A (112)-oriented surface of Y2Fe3RhGe4 (Ibam, No. 72) was studied in DFT (r2SCAN), where its vacuum work function equals 4.07 eV. Within AFQMC on the volume (with the RPA's size correction and r2SCAN's curve), BeWN2 (Pnnm, No. 58) is found to have an auxiliary-field QMC bulk modulus B of 253 GPa and an equilibrium volume V0 from auxiliary-field QMC of 8.87 Å^3/atom. Within r2SCAN+rVV10, Sc3Se5 (P-1, No. 2) is found to have a calculated density of 4.58 g/cm^3, a formation energy with respect to competing phases of 29 meV per atom and a cohesive energy of the solid of 5.09 eV atom⁻¹. MgCO3·5H2O (P-1, No. 2) was studied in r2SCAN+rVV10, where its calculated density equals 1.92 g/cm^3 and its cohesive energy of the solid equals 4.13 eV atom⁻¹. K3BaBi4MnFe7O20 (Pmm2, No. 25) was studied in DFT (r2SCAN), where its modulus of elasticity in shear equals 58 GPa and its E-modulus equals 152 GPa. Within r2SCAN+rVV10, NiBBi (C2/c, No. 15) is found to have a total magnetic moment per atom of 0.00 μ_B/atom. Within DFT (r2SCAN), Nb3Ru5B2 (P4/mbm) is found to have an enthalpy of formation of -0.52 eV atom⁻¹. Within DFT (r2SCAN), CaSiAs2S6 (P21/c, No. 14) is found to have a calculated density of 2.64 g/cm^3, a formation energy with respect to competing phases of 112 meV per atom and a cohesive energy of the solid of 3.73 eV atom⁻¹. LiFe3Co3P4 (P-6m2, No. 187) was studied in DFT (r2SCAN), where its enthalpy of formation equals -0.51 eV atom⁻¹. Within DFT-PBEsol, FePd2Ge3 (Pnma, No. 62) is found to have a modulus of elasticity in shear of 56 GPa and an E-modulus of 150 GPa. BaMn3Se4 (P-43m) was studied in DFT (r2SCAN), where its total magnetic moment per atom equals 0.00 μ_B/atom. Within G₀W₀@HSE06, Na5Cd4ReO10 (C2/m, No. 12) (start: HSE06) is found to have a min. Eg^dir (G0W0, HSE06 start) of 3.16 eV and a G0W0 offset of the lowest direct gap above the band gap (HSE06 starting point) of 0.16 eV. Within DFT (r2SCAN), HfTi4Mn2 (R-3m, No. 166) is found to have a total magnetic moment per atom of 0.00 μ_B/atom. ScTiMn2Ge2 (P-62m) was studied in DFT (r2SCAN), where its site magnetic moment (max.) equals 3.50 μ_B, its saturation magnetisation μ_0M_s equals 0.72 T, its spin polarization ratio at the Fermi energy (absolute value) equals 17 % and its energy advantage of parallel spin alignment over the best alternative arrangement equals 38 meV per magnetic atom. A (100)-oriented surface of Fe9Ge (C2, No. 5) (another termination) was studied in DFT (r2SCAN), where its surface energy per unit area equals 2.04 J/m2. Zr3Ir4Zn (Im-3m) was studied in DFT (r2SCAN) (remark: the magnetic order is undecided), where its site magnetic moment (max.) equals 0.18 μ_B, its saturation magnetisation μ_0M_s equals 0.06 T, its spin polarization ratio at the Fermi energy (absolute value) equals 17 % and its energy advantage of parallel spin alignment over the best alternative arrangement equals 2 meV per magnetic atom. Sn2NbSiS6 (P-1, No. 2) was studied in r2SCAN+rVV10, where its calculated density equals 3.95 g/cm^3, its formation energy with respect to competing phases equals 54 meV per atom, its cohesive energy of the solid equals 4.46 eV atom⁻¹ and its DOS at EF equals 0.26 per eV per atom. Within DFT (r2SCAN), BaSr5As3 (P-1, No. 2) (remark: the magnetic order is undecided) is found to have a site magnetic moment (max.) of 0.17 μ_B, a saturation magnetisation μ_0M_s of 0.05 T and a spin polarization ratio at the Fermi energy (absolute value) of 53 %. Within r2SCAN+rVV10, CdBr2Cl3 (P1, No. 1) (NSP calculation) is found to have a theoretical direct gap Eg^dir of 1.69 eV. Within r2SCAN+DMFT at 600 K with a fixed double counting, FePdAs (P4/nmm) (double counting: fixed, bands: r2scan, kelvin: 600) is found to have a relative DMFT spectral weight of the magnetic ions at the poorer gap edge (taken as 0 for no gap or a gap set by a wide band) of 0.00 %. Within DFT (r2SCAN), MgSc2ON2 (P21/m) is found to have a calculated density of 4.01 g/cm^3, a formation energy with respect to competing phases of 88 meV per atom and a cohesive energy of the solid of 6.05 eV atom⁻¹. Within DFT (r2SCAN), the (112) surface of Lu2Cd(NO3)8 (I-4) is found to have a surface energy per unit area of 0.11 J/m2. Sc4As2S3 (C2, No. 5) was studied in r2SCAN+rVV10, where its enthalpy of formation equals -1.93 eV atom⁻¹. Within DFT (r2SCAN), LiSiPS (Pca21) is found to have a calculated density of 2.10 g/cm^3, a formation energy with respect to competing phases of -3 meV per atom and a cohesive energy of the solid of 3.98 eV atom⁻¹. Within DFT (r2SCAN), La2FeTiPN3 (P4/nmm) is found to have a frequency of the lowest-lying optic mode at the zone centre of 62 cm^-1 and an ω_max(Γ) without LO-TO splitting of 717 cm^-1. Within DFT (r2SCAN), Gd2NF3 (Ibam) is found to have a total magnetic moment per atom of 0.00 μ_B/atom. Ta2Ni4Ir3Se (Cmmm, No. 65) was studied in r2SCAN+rVV10, where its V/N equals 13.6 Å^3/atom. Within DFT (r2SCAN), CuNiF8 (C2/m) is found to have a compression modulus of 29 GPa. Within r2SCANh, lithium metagermanate (Li2GeO3) (Cmc21, No. 36) is found to have a total magnetic moment per atom of 0.00 μ_B/atom. lithium hexahydridoplatinate(IV) (Li2PtH6) (Fm-3m, No. 225) was studied in DFT (r2SCAN), where its modulus of elasticity in shear equals 25 GPa and its E-modulus equals 61 GPa. Mo4As3 (C2/m, No. 12) was studied in DFT (r2SCAN), where its modulus of elasticity in shear equals 103 GPa and its E-modulus equals 262 GPa. Zr12Ti3MnRu8O4 (R-3m, No. 166) was studied in DFT (r2SCAN), where its enthalpy of formation equals -1.24 eV atom⁻¹.